When Sr2Pb2Sb2O in I4mm is calculated with TM (remark: doubtful: the cell and its end members may not have kept one structure), the energy of mixing ΔE_mix (reference states: Sr4Sb2O and Pb4Sb2O, both in space group I4mm) is -24.26 meV/atom.
When Sr3PbSb2O in I4mm is calculated with SevenNet-0 (machine-learned potential) (remark: doubtful), the energy of mixing ΔE_mix (reference states: Sr4Sb2O and Pb4Sb2O, both in space group I4mm) is -81.63 meV/atom.